VTiCN in P4/mmm; DFT (LDA); mean atomic volume: 8.9 A^3/atom
tetragonal RuZrSr2O6 in P4/mbm, +1% [110] uniaxial strain; optB88-vdW; mean atomic volume: 13.2 A^3/atom